C on Ga's site with added H near the interface of SiO2 on the polar faces of GaN (3.7 Å into the GaN from interface 1, the Ga face, (0001), of GaN against SiO2) was studied in hybrid DFT (HSE06) (remark: one site in one model; the passivant doesn't stay bonded at the defect; this method missed its lab check), where its +2/0 CTL relative to the GaN VBM equals 1.85 eV.
Within HISS, an N dangling bond backed by two Si in which S replaces the N, close to the interface of Si3N4 and the polar faces of GaN (interface 1, GaN (0001) (Ga face)/amorphous Si3N4, d = 2.7 Å into the Si3N4) (remark: one site in one model; a metastable level in HSE06; the same calculation in HSE06 missed its lab check) is found to have a +2/+1 CTL relative to the GaN VBM of 1.76 eV.